{"compound": "LaYGaAl", "space_group": "F-43m, #216", "method": "DFT-LDA", "density of states N(E) averaged over approximately E_F ± 0.4 eV [states/eV per atom]": 0.554}
{"compound": "Sr2Ca (110) surface", "space_group": "I4/mmm, #139", "system": "11.6 Å thick film", "method": "HSE06 hybrid DFT", "calculated band gap E_g [eV]": 0.00}
{"compound": "body-centered cubic sodium (111) surface", "system": "19.3 Å thick film", "method": "HSE06 hybrid DFT", "work function Φ [eV]": 2.62, "experiment": "Na (bcc, Im-3m): work function = 2.75 eV"}
{"compound": "La5ScZn4", "system": "slab model of the (110) surface, thickness ≈ 8 Å, Hg substituted for the outermost Zn", "method": "HSE06 hybrid DFT", "calculated band gap E_g [eV]": 0.00}
{"compound": "Hf2Zr2SnS10", "space_group": "C2/m, #12", "method": "r²SCAN+D3(BJ)", "electron band mass [m₀]": 0.63}
{"compound": "BaCuAs", "space_group": "P213, #198", "method": "HSE06 hybrid DFT", "V/N [Å³/atom]": 25.6}
{"compound": "Nb6MnAl", "space_group": "Pm-3", "system": "Cr substituting for Mn, 1 in 4", "method": "MACE-MPA-0 (machine-learned potential)", "ΔE_sub [eV]": 0.44}
{"compound": "BaPd6Si4", "space_group": "P-6m2, #187", "system": "neutral Pd vacancy (V_Pd) (11-fold site), 33 atoms/cell", "method": "HSE06 hybrid DFT", "density of states N(E) averaged over approximately E_F ± 0.4 eV [states/eV per atom]": 0.328}
{"compound": "NbAu2", "space_group": "I4/mmm, #139", "system": "Hf atom occupying a Nb lattice site (Hf_Nb), substituted fraction x = 1/9", "method": "HSE06 hybrid DFT", "density of states N(E) averaged over approximately E_F ± 0.4 eV [states/eV per atom]": 0.505}
{"compound": "ScSb3Se6", "space_group": "P1, #1", "system": "neutral Se vacancy (V_Se) (site 2 of 6), 30 atoms/cell", "method": "CAM-B3LYP", "calculated maximum gap around the Fermi energy [eV]": 1.903, "calculated energy separation between the highest filled and lowest empty states [eV]": 1.903}
{"compound": "BaCaSb (100) surface", "space_group": "P4/nmm, #129", "system": "12.3 Å thick film", "method": "r2SCAN meta-GGA", "density of states N(E) averaged over approximately E_F ± 0.2 eV [states/eV per atom]": 0.985}
{"compound": "Mn5ZnGa4 (110) surface", "space_group": "P4/mmm, #123", "system": "7.6 Å thick film", "method": "HSE06 hybrid DFT", "remark": "doubtful: it includes the strain energy of another functional's geometry", "specific surface energy [J m-2]": 0.75}
{"compound": "Cu2ZnSiO4 (010) surface", "space_group": "C2/m, #12", "system": "4.2 Å thick film", "method": "DFT (PBEsol)", "conduction band minimum below the vacuum level [eV]": 4.57}
{"compound": "Rb2P3", "space_group": "Fmmm, #69", "method": "DD-r²SCANH", "calculated maximum gap around the Fermi energy [eV]": 2.063, "calculated energy separation between the highest filled and lowest empty states [eV]": 2.063}
{"compound": "ScTaO4 (scandium tantalate)", "space_group": "P2/m, #10", "system": "two-dimensional structure, 1L", "method": "rVV10", "conduction band minimum below the vacuum level [eV]": 4.68}
{"compound": "Al6C3N2", "space_group": "R-3m, #166", "system": "Fe atom occupying an Al lattice site (Fe_Al) (next to 3 C), substituted fraction x = 1/24", "method": "optPBE-vdW", "remark": "doubtful: the moment doesn't fit the electron count, so bands are partly filled on this k-mesh", "total spin magnetic moment of the cell [μ_B]": 3.888, "maximum local spin moment [μ_B]": 2.819}
{"compound": "Ba4SrCaO6", "space_group": "C2/m, #12", "method": "MACE-MPA-0 (machine-learned potential)", "Hill-averaged shear modulus G_H [GPa]": 40.07, "Hill Young's modulus E_H [GPa]": 101.0, "maximum phonon frequency at Γ (simulation cell) [1/cm]": 379.5, "polycrystalline Poisson's ratio ν (Hill average)": 0.261, "longitudinal acoustic velocity (polycrystalline average) [km/s]": 4.787, "transverse elastic wave velocity in the polycrystal [km/s]": 2.723}
{"compound": "MgCdZn2S4", "space_group": "I-42m, #121", "method": "HSE06 hybrid DFT", "heat of formation [eV/atom]": -1.03}
{"compound": "Ag3Al4", "space_group": "R3, #146", "system": "neutral Ag antisite on the Al site (Ag_Al) (site 1 of 2), 28 atoms/cell", "method": "DFT (PBEsol)", "density of states N(E) averaged over approximately E_F ± 0.4 eV [states/eV per atom]": 0.330}
{"compound": "Ca3PbCu4As4F4", "space_group": "I4mm, #107", "method": "HSE06 hybrid DFT", "V/N [Å³/atom]": 17.4}
{"compound": "TlAu3O6", "space_group": "C2/m", "system": "sheet, 1 layer", "method": "r²SCAN+D3(BJ)", "IP [eV]": 6.81}
{"compound": "Hf2NiC", "space_group": "Cmcm, #63", "method": "HISS", "density of states N(E) averaged over approximately E_F ± 0.2 eV [states/eV per atom]": 0.280}
{"compound": "Sr2ZnSeO6", "space_group": "Fm-3m, #225", "method": "HSE06 hybrid DFT", "heat of formation [eV/atom]": -1.87}
{"compound": "La2O", "space_group": "P4/mmm", "system": "(110) surface, 12.8 Å film", "method": "r2SCAN meta-GGA", "density of states N(E) averaged over approximately E_F ± 0.2 eV [states/eV per atom]": 0.880}